Simulation summary

[r2SCAN] BiScO4 in I4_1md, tetragonal: enthalpy of formation = -2.12 eV/atom
[r2SCAN] LuYRh2 in Amm2, orthorhombic: average volume per atom = 20.3 A^3/atom